First-principles data

DFT (PBEsol) run on GaAl7 (space group Cmmm), -1% axial strain in the [010] direction (remark: doubtful: the k-mesh, or the interpolation on it, may be too coarse) finished: cell parameter a = 8.238 Å, unit-cell edge length c = 2.817 Å, avg. NN distance rNN = 2.801 Å, shortest center-to-vertex distance in the Al coordination polyhedron = 2.798 Å, longest Al–neighbour distance in the first coordination sphere = 2.886 Å, ⟨ε⊥⟩ = 0.324 %
DFT-LDA run on FeIrPtNi (space group P2/m), same cell size and shape as FeCoPtNi finished: magnetic moment per atom = 0.73 Bohr magnetons per atom
r2SCAN meta-GGA run on L10 NiCu finished: ⟨vF⟩ = 3.145 10⁵ m/s
rev-vdW-DF2 run on SnPtSe4 (space group P2/m) finished: mean atomic volume = 23.3 Å³ per atom